{"formula": "an isolated pair of neutral Cl and W atoms", "case": "lowest electronic state found, positive if the W end is positive", "xc": "scalar-relativistic r2SCAN", "dipole moment with the atoms 0.3 Å apart [D]": -2.75, "dipole moment with the atoms 0.35 Å apart [D]": -3.67, "dipole moment with the atoms 0.4 Å apart [D]": -3.69, "dipole moment with the atoms 0.45 Å apart [D]": -3.24, "dipole moment with the atoms 0.5 Å apart [D]": -3.09, "dipole moment with the atoms 0.6 Å apart [D]": -0.94}
{"formula": "gaseous WCl5(NiPr2)", "xc": "PBE0-D3(BJ)", "electric dipole moment [D]": 6.28, "E_HOMO [eV]": -7.88, "calculated HOMO-LUMO separation [eV]": 3.45, "E_ZPE [kJ mol⁻¹]": 534.9, "absolute entropy at 298 K (standard state) [J/(mol K)]": 577, "harmonic vibrational frequency of the most intense IR band [cm-1]": 352}
{"formula": "free pair of neutral manganese and antimony atoms", "case": "lowest electronic state found, positive when Sb carries the partial positive charge", "xc": "scalar-relativistic r2SCAN", "dipole moment with the atoms 2.2 Å apart [D]": -3.30, "dipole moment with the atoms 2.4 Å apart [D]": -3.63}
{"formula": "free pair of neutral lithium and lead atoms", "case": "lowest electronic state found, positive when Pb carries the partial positive charge", "xc": "scalar-relativistic r2SCAN", "dipole moment with the atoms 1.5 Å apart [D]": -1.63, "dipole moment with the atoms 1.6 Å apart [D]": -2.33, "dipole moment with the atoms 1.8 Å apart [D]": -3.28, "dipole moment with the atoms 2 Å apart [D]": -3.91, "dipole moment with the atoms 2.2 Å apart [D]": -4.44}
{"formula": "gaseous Rh(Me-amd)(SiH3)2(CO)", "case": "Me-amd: N,N'-dimethylacetamidinate", "xc": "ωB97X-D3(BJ)", "electric dipole moment [D]": 4.32}
{"formula": "gaseous Rh(PF3)2", "xc": "ωB97X-D3(BJ)", "electric dipole moment [D]": 3.05}
{"formula": "gaseous MoCpH(CO)3", "case": "name: tricarbonyl(cyclopentadienyl)hydridomolybdenum", "xc": "ωB97M-V without VV10//ωB97X-D3(BJ)", "electric dipole moment [D]": 3.72}
{"formula": "gaseous Pd(C12H28NP2Te2)2 (C12H28NP2Te2 has SMILES CC(C)P(=[Te])(N=P([Te-])(C(C)C)C(C)C)C(C)C)", "case": "from the crystal with space group P-1, 1 formula unit per primitive cell", "xc": "rev-vdW-DF2", "electric dipole moment [D]": 0.00, "mean Pd–Te bond distance [Å]": 2.632}
{"formula": "gaseous GeCl3(OiPr)", "case": "name: trichloro(isopropoxy)germane", "xc": "ωB97M-V without VV10//ωB97X-D3(BJ)", "electric dipole moment [D]": 1.95}
{"formula": "gaseous Ir(NH2)", "case": "name: amidoiridium", "xc": "ωB97M-V without VV10//ωB97X-D3(BJ)", "electric dipole moment [D]": 0.08}
{"formula": "gaseous Si(OSiH3)3(NHC6H5)", "xc": "ωB97X-D3(BJ)", "electric dipole moment [D]": 1.38}
{"formula": "free pair of neutral chromium and gold atoms", "case": "lowest electronic state found, positive when Au carries the partial positive charge", "xc": "scalar-relativistic r2SCAN", "dipole moment with the atoms 1.3 Å apart [D]": -0.17, "dipole moment with the atoms 1.4 Å apart [D]": -0.18, "dipole moment with the atoms 1.5 Å apart [D]": -0.31, "dipole moment with the atoms 1.6 Å apart [D]": -0.53, "dipole moment with the atoms 1.8 Å apart [D]": -1.12, "dipole moment with the atoms 2 Å apart [D]": -1.81}
{"formula": "gaseous GeH3(OMe)", "case": "name: methoxygermane", "xc": "ωB97M-V without VV10//ωB97X-D3(BJ)", "electric dipole moment [D]": 1.20}
{"formula": "gaseous MoO2(OC6H5)Cl", "xc": "ωB97X-D3(BJ)", "electric dipole moment [D]": 3.42}
{"formula": "gaseous TeH(OMe)", "xc": "PBE0-D3(BJ)", "electric dipole moment [D]": 1.19, "E_HOMO [eV]": -6.37, "calculated HOMO-LUMO separation [eV]": 4.61, "E_ZPE [kJ mol⁻¹]": 126.1, "absolute entropy at 298 K (standard state) [J/(mol K)]": 310, "harmonic vibrational frequency of the most intense IR band [cm-1]": 1083}
{"formula": "free pair of neutral iron and silver atoms", "case": "lowest electronic state found, positive when Ag carries the partial positive charge", "xc": "scalar-relativistic r2SCAN", "dipole moment with the atoms 0.7 Å apart [D]": 0.38, "dipole moment with the atoms 0.8 Å apart [D]": 0.56, "dipole moment with the atoms 0.9 Å apart [D]": 0.77, "dipole moment with the atoms 1 Å apart [D]": 1.12, "dipole moment with the atoms 1.1 Å apart [D]": 1.56, "dipole moment with the atoms 1.2 Å apart [D]": 0.48}
{"formula": "free pair of neutral sulfur and silver atoms", "case": "lowest electronic state found, positive when Ag carries the partial positive charge", "xc": "scalar-relativistic r2SCAN", "dipole moment with the atoms 0.25 Å apart [D]": -0.97, "dipole moment with the atoms 0.3 Å apart [D]": 0.10, "dipole moment with the atoms 0.35 Å apart [D]": -1.52, "dipole moment with the atoms 0.4 Å apart [D]": -2.10, "dipole moment with the atoms 0.45 Å apart [D]": -1.77, "dipole moment with the atoms 0.5 Å apart [D]": -1.10}
{"formula": "gaseous PtMe3", "case": "name: trimethylplatinum", "xc": "ωB97M-V without VV10//ωB97X-D3(BJ)", "electric dipole moment [D]": 0.21}
{"formula": "gaseous HfCl2", "case": "name: hafnium dichloride", "xc": "ωB97M-V without VV10//ωB97X-D3(BJ)", "electric dipole moment [D]": 0.38}
{"formula": "gaseous Si(OiPr)4", "xc": "PBE0-D3(BJ)", "electric dipole moment [D]": 0.00, "E_HOMO [eV]": -7.96, "calculated HOMO-LUMO separation [eV]": 7.76, "E_ZPE [kJ mol⁻¹]": 1042.8, "absolute entropy at 298 K (standard state) [J/(mol K)]": 653, "harmonic vibrational frequency of the most intense IR band [cm-1]": 1084}
{"formula": "gaseous In(dmamp)", "case": "dmamp: 1-dimethylamino-2-methyl-2-propoxo", "xc": "PBE0-D3(BJ)", "electric dipole moment [D]": 3.67, "E_HOMO [eV]": -5.79, "calculated HOMO-LUMO separation [eV]": 4.82, "E_ZPE [kJ mol⁻¹]": 522.3, "absolute entropy at 298 K (standard state) [J/(mol K)]": 445, "harmonic vibrational frequency of the most intense IR band [cm-1]": 2990}
{"formula": "gaseous GeMeI3", "case": "name: triiodo(methyl)germane", "xc": "ωB97M-V without VV10//ωB97X-D3(BJ)", "electric dipole moment [D]": 1.85}
{"formula": "gaseous Ca(dmp)2", "case": "dmp: 3-dimethylaminopropyl", "xc": "PBE0-D3(BJ)", "electric dipole moment [D]": 4.37, "E_HOMO [eV]": -4.20, "calculated HOMO-LUMO separation [eV]": 3.72, "E_ZPE [kJ mol⁻¹]": 866.2, "absolute entropy at 298 K (standard state) [J/(mol K)]": 563, "harmonic vibrational frequency of the most intense IR band [cm-1]": 2960}
{"formula": "free pair of neutral krypton and thallium atoms", "case": "lowest electronic state found, positive when Tl carries the partial positive charge", "xc": "scalar-relativistic r2SCAN", "dipole moment with the atoms 0.35 Å apart [D]": -3.02, "dipole moment with the atoms 0.4 Å apart [D]": -1.62, "dipole moment with the atoms 0.45 Å apart [D]": 1.16, "dipole moment with the atoms 0.5 Å apart [D]": 0.87, "dipole moment with the atoms 0.6 Å apart [D]": -2.17, "dipole moment with the atoms 0.7 Å apart [D]": -3.74}
{"formula": "free pair of neutral silicon and xenon atoms", "case": "lowest electronic state found, positive when Xe carries the partial positive charge", "xc": "scalar-relativistic r2SCAN", "dipole moment with the atoms 1.2 Å apart [D]": 3.55, "dipole moment with the atoms 1.3 Å apart [D]": 3.53, "dipole moment with the atoms 1.4 Å apart [D]": 3.65, "dipole moment with the atoms 1.5 Å apart [D]": 3.83, "dipole moment with the atoms 1.6 Å apart [D]": 3.98, "dipole moment with the atoms 1.8 Å apart [D]": 4.11}
{"formula": "gaseous [GaMe2F]2", "xc": "PBE0-D3(BJ)", "electric dipole moment [D]": 0.00, "E_HOMO [eV]": -7.76, "calculated HOMO-LUMO separation [eV]": 7.36, "E_ZPE [kJ mol⁻¹]": 391.2, "absolute entropy at 298 K (standard state) [J/(mol K)]": 503, "harmonic vibrational frequency of the most intense IR band [cm-1]": 426}
{"formula": "gaseous B(PH3)", "case": "name: (phosphine)boron", "xc": "ωB97M-V without VV10//ωB97X-D3(BJ)", "remark": "a ground state's spin is unsure", "electric dipole moment [D]": 3.94}
{"formula": "gaseous Co(OC6H5)(CO)2", "xc": "ωB97X-D3(BJ)", "remark": "a ground state's spin is unsure", "electric dipole moment [D]": 3.71}
{"formula": "free pair of neutral sodium and chromium atoms", "case": "lowest electronic state found, positive when Cr carries the partial positive charge", "xc": "scalar-relativistic r2SCAN", "dipole moment with the atoms 0.15 Å apart [D]": -0.86, "dipole moment with the atoms 0.2 Å apart [D]": -0.44, "dipole moment with the atoms 0.25 Å apart [D]": -0.10, "dipole moment with the atoms 0.3 Å apart [D]": -0.03, "dipole moment with the atoms 0.35 Å apart [D]": 3.57, "dipole moment with the atoms 0.4 Å apart [D]": 3.22}
{"formula": "free pair of neutral magnesium and chromium atoms", "case": "lowest electronic state found, positive when Cr carries the partial positive charge", "xc": "scalar-relativistic r2SCAN", "dipole moment with the atoms 0.15 Å apart [D]": -0.11, "dipole moment with the atoms 0.2 Å apart [D]": 0.69, "dipole moment with the atoms 0.25 Å apart [D]": 1.09, "dipole moment with the atoms 0.3 Å apart [D]": 0.88, "dipole moment with the atoms 0.35 Å apart [D]": 4.43, "dipole moment with the atoms 0.4 Å apart [D]": 4.34}
{"formula": "gaseous SiMe3(NiPr2)", "xc": "PBE0-D3(BJ)", "electric dipole moment [D]": 0.45, "E_HOMO [eV]": -5.91, "calculated HOMO-LUMO separation [eV]": 5.67, "E_ZPE [kJ mol⁻¹]": 805.3, "absolute entropy at 298 K (standard state) [J/(mol K)]": 527, "harmonic vibrational frequency of the most intense IR band [cm-1]": 850}
{"formula": "gaseous SeBr", "xc": "PBE0-D3(BJ)", "electric dipole moment [D]": 0.23, "E_HOMO [eV]": -6.70, "calculated HOMO-LUMO separation [eV]": 2.27, "E_ZPE [kJ mol⁻¹]": 2.0, "absolute entropy at 298 K (standard state) [J/(mol K)]": 256, "harmonic vibrational frequency of the most intense IR band [cm-1]": 334}